## MoTiC (space group I4$_{1}$md), W$_{\mathrm{Mo}}$ center, 1 in 10
r²SCAN results
substitution energy E$_{sub}$: 0.12 eV

## Cr3Si-type Mo$_{3}$Si, Nb$_{\mathrm{Si}}$ center, 1 in 8
r²SCAN results
a-axis lattice constant: 4.914 Å
average distance from the dopant site to its 12 nearest neighbors: 2.801 Å
relative variation of the volume per atom: 1.776 %

## CaNbIr2Al (space group I-4m2), (100) surface, 8.3 Å film
SevenNet-0 (machine-learned potential) results
γ$_{surf}$: 1.28 J m-2

## PtSn$_{2}$S$_{6}$ (space group C2/m)
r²SCAN+D3(BJ) results
mean interlayer spacing ⟨d⟩: 5.738 Å

## Zn$_{2}$BeSe$_{2}$Te (space group P3m1), (11-20) facet, 6.0 Å film
PBEsol results
ionization potential (IP): 5.62 eV

## inverse trirutile WCr$_{2}$O$_{6}$, (100) facet, 9.1 Å film
PBEsol results
remark: not the ground state
ionization potential (IP): 5.45 eV

## Ni$_{2}$Ru$_{4}$LuY$_{5}$ (space group I4/mmm)
PBEsol results
formation energy per atom: -0.33 eV per atom

## Al$_{3}$PtY$_{3}$Ge$_{2}$ (space group P-62m), (10-10) facet, 18.0 Å film
r²SCAN results
workfunction: 2.91 eV

## SnSi6C (space group Cm), (010) surface, 7.3 Å film
HSEsol results
calculated energy gap: 0.25 eV

## Pt5Al (space group Cmmm), (010) surface, 5.8 Å film
r²SCAN+SOC results
calculated energy gap: 0.00 eV

## SiGe (space group P4122), (001) surface, 9.7 Å film, hydrogen-capped
HISS results
calculated energy gap: 2.17 eV
measured: Si0.5Ge0.5 (alloy, amorphous): optical gap = 1.43 eV (film, hydrogenated a-Si,Ge:H, about 50 at.% Ge, magnetron sputtered, Tauc plot)

## CoRuY$_{2}$ (space group Fm-3m), (110) facet, 11.8 Å film
HSE06 results
magnetic moment: 0.39 Bohr magnetons per atom

## SrCaCuSb (space group I-4m2)
HSE06 results
calculated energy gap: 0.35 eV

## SrNbO3 (space group R-3c), (11-20) surface, 8.5 Å film
LDA results
calculated energy gap: 0.00 eV

## In$_{2}$Au$_{3}$Pd (space group C2/m)
PBEsol results
volume: 18.2 Å3/atom

## CaHgI2 (space group R-3m)
r²SCAN+SOC results
calculated minimum vertical band gap: 3.920 eV

## Be$_{2}$MgP$_{2}$ (space group P-3m1)
HSE06 results
volume: 14.2 Å3/atom

## TaNaBr$_{6}$ (space group C2/m), ultrathin sheet, 1 layer
HISS+SOC results
calculated minimum vertical band gap: 3.341 eV
hole effective mass m$_{h}$* harmonically averaged over directions: 2.484 m_e

## NbMo4Pt2Cu (space group P-4m2), Mn substituting for Cu, 1 in 4
r²SCAN results
density of states within about 0.4 eV of the Fermi energy: 0.758 states/eV per atom
spin polarization near E$_{F}$: -1.82 %
net spin magnetisation per cell: 3.098 Bohr magnetons
highest spin moment of any atom: 3.208 Bohr magnetons

## Ta$_{3}$HfGe$_{2}$ (space group Fmm2)
r²SCAN results
density of states within about 0.4 eV of the Fermi energy: 0.530 states/eV per atom

## SrPo (space group Fm-3m)
MS2 results
calculated energy gap: 1.64 eV

## Cu$_{2}$NiCo (space group R-3m), (11-20) facet, 6.2 Å film
PBEsol results
calculated energy gap: 0.00 eV

## Al$_{2}$InP$_{3}$ (space group P3m1), Zn$_{\mathrm{Al}}$ center (site 4 of 4), 1 in 16
PBEsol+D3(BJ) results
remark: doubtful: it includes the strain energy of another functional's geometry
substitution energy E$_{sub}$: 1.49 eV

## Zn$_{3}$MgO$_{4}$ (space group Pmc2$_{1}$), N$_{\mathrm{O}}$ center (site 1 of 4), 6.25% N
DD-RSH-CAM results
calculated ε(lowest unoccupied) − ε(highest occupied): 3.711 eV
net spin magnetisation per cell: 1 Bohr magnetons
highest spin moment of any atom: 0.704 Bohr magnetons